Simulation summary

Sb4Te3 [C2/m], Mo substituting for Sb (site 4 of 4), 1 in 24 by optB86b-vdW (remark: doubtful: it includes the strain energy of another functional's geometry) -> substitution energy 1.17 eV
TaMnFeSn [F-43m, No. 216] by HSE06 (remark: doubtful: the k-points may have missed a band edge, or a crossing of bands) -> calculated bandgap 1.62 eV
Li₂PdSb [F-43m, No. 216], neutral Pd vacancy (VPd), 32 atoms per supercell by vdW-DF3-opt1 -> density of states N(E) averaged over approximately E_F ± 0.4 eV 0.332 states/eV per atom
Cs2GeI4 [I4/mmm], (100) surface, 5.8 Å film by HSE06 -> calculated direct gap E_g,dir 2.243 eV
ScAlGe [Cmcm, No. 63] by r2SCAN -> formation enthalpy -0.65 eV atom⁻¹
Pb₆Se₅Te [C2/m, No. 12] by PBEsol -> minimum optical phonon frequency ω_min at the Γ point (imaginary modes negative) 30.67 cm-1
ordered Hf₀.₅Ti₀.₅N [C2/m, No. 12], (100)-oriented surface, d_slab = 9.3 Å by PBEsol -> density of states N(E) averaged over approximately E_F ± 0.2 eV 0.392 states/eV per atom
VMo₄Si₃ [I4/mcm, No. 140], (101)-oriented surface, d_slab = 6.4 Å by PBEsol -> density of states N(E) averaged over approximately E_F ± 0.2 eV 0.855 states/eV per atom
Ti₆RuAlC₄ [P-6m2, No. 187], Sn-on-Al substitution (SnAl), 1 out of 4 by PBEsol -> density of states N(E) averaged over approximately E_F ± 0.4 eV 0.380 states/eV per atom
ordered W₂.₅Mo₀.₅Al [P-4m2, No. 115] by r2SCAN -> cell length a 4.978 Å, unit-cell edge length c 4.946 Å
ZnGaAlSe3Te [P1], neutral Al-on-Zn antisite, 35-atom cell, from the pure elements by HSE06 (remark: doubtful: it includes the strain energy of another functional's geometry) -> formation energy 1.46 eV
c-BN by PBEsol -> optical transition energy (median) 12.12 eV
MgAuF5 [P-1] by HSE06 (remark: doubtful) -> calculated max. energy gap near E_F 4.464 eV
Y2CuGe6 [Amm2] by PBEsol -> density of states N(E) averaged over approximately E_F ± 0.2 eV 0.222 states/eV per atom
Cu₂Si [P-62m, No. 189], neutral Si vacancy (VSi) (site 1 of 2), Si-rich case, periodic cell with 27 atoms by SevenNet-0 (machine-learned potential) -> formation energy 0.00 eV
CaCu2GeSe4 [I-42m] by r²SCAN+rVV10+SOC -> electron effective mass m* 0.17 m_0